N12 predicts that a Se_Te center (site 1 of 5) in Cd₄STe₅Zn₂ (Cm) (site fraction 1/15) has a calculated widest gap near the Fermi level of 0.656 eV and a calculated gap between filled and empty levels of 0.656 eV.